Computed values

| formula | symmetry | case | observed | functional | result |
|---|---|---|---|---|---|
| Cu2CrSiSe4 | Pmn21 | - | - | DFT-PBEsol | density 5.189 g/cm3; mean nearest-neighbour distance 2.344 Å; a-axis length 7.861 Å; cell parameter along the b axis 6.520 Å; c lattice constant 6.532 Å; average nearest-neighbor distance at the 4-coordinate Cr site 2.486 Å |
| ordered TaPtS3Te0.5Se0.5 | #8 | - | - | DFT-PBEsol | density 8.104 g/cm3; mean nearest-neighbour distance 2.429 Å; a-axis length 11.44 Å; cell parameter along the b axis 6.967 Å; c lattice constant 8.052 Å; angle between the a and c axes of the conventional cell 132.7 ° |
| ordered LiBTe0.25S0.25Se1.5 | #1 | - | - | DFT-HSE06 | density 4.121 g/cm3; mean nearest-neighbour distance 2.159 Å; a-axis length 5.610 Å; cell parameter along the b axis 5.890 Å; c lattice constant 10.12 Å |
| BaHfSe3 | #140 | - | - | DFT-r2SCAN | density 6.592 g/cm3; mean nearest-neighbour distance 2.769 Å; a-axis length 7.225 Å; c lattice constant 10.67 Å; average nearest-neighbor distance at the 6-coordinate Hf site 2.639 Å |
| AlFe4Si2V | #160 | R3m configuration, 50% heteroatomic pairs | - | DFT-r2SCAN | density 6.926 g/cm3; mean nearest-neighbour distance 2.376 Å |
| Ag2CdS4Sn | #40 | - | Ag2CdS4Sn (orthorhombic): density = 4.9521 g/cm³ (X-ray density) | DFT-r2SCAN | density 4.852 g/cm3; mean nearest-neighbour distance 2.456 Å; a-axis length 8.317 Å; cell parameter along the b axis 8.295 Å; c lattice constant 11.41 Å; average nearest-neighbor distance at the 4-coordinate Cd site 2.563 Å |
| Au5CoFe3Ni | #6 | - | - | DFT-PBEsol | density 14.88 g/cm3; mean nearest-neighbour distance 2.673 Å; a-axis length 6.090 Å; cell parameter along the b axis 3.802 Å; c lattice constant 6.121 Å; angle between the a and c axes of the conventional cell 90.22 ° |
| CrNi6Pt | #123 | - | - | DFT-PBEsol | density 11.23 g/cm3; mean nearest-neighbour distance 2.453 Å; a-axis length 3.538 Å; c lattice constant 7.074 Å; average nearest-neighbor distance at the 12-coordinate Pt site 2.546 Å |
| BiKO6Zr2 | #146 | - | - | DFT-HSE06 | density 6.089 g/cm3; mean nearest-neighbour distance 2.136 Å; a-axis length 5.831 Å; c lattice constant 14.63 Å; mean distance between the Zr site and its first-shell neighbors 2.073 Å |
| CdCl3Li | #36 | - | - | r²SCAN+D3(BJ) | density 3.268 g/cm3; mean nearest-neighbour distance 2.406 Å; a-axis length 3.984 Å; cell parameter along the b axis 18.32 Å; c lattice constant 6.286 Å; average nearest-neighbor distance at the 4-coordinate Cd site 2.596 Å |
| C15 Co2Hf | #227 | - | a = 6.918 Å (C15 Cu2Mg type) | DFT-r2SCAN | density 12.04 g/cm3; mean nearest-neighbour distance 2.576 Å; a-axis length 6.890 Å; average nearest-neighbor distance at the 6-coordinate Co site 2.436 Å |
| CaRuN3 | Cmcm | - | - | DFT-r2SCAN | density 4.455 g/cm3; mean nearest-neighbour distance 1.724 Å; a-axis length 3.952 Å; cell parameter along the b axis 11.91 Å; c lattice constant 5.802 Å; average nearest-neighbor distance at the 4-coordinate Ru site 1.912 Å |